DFT results

According to MN15, CoSnBr6 in R-3, rhombohedral has a largest local spin magnetic moment μ_spin of 2.579 μB.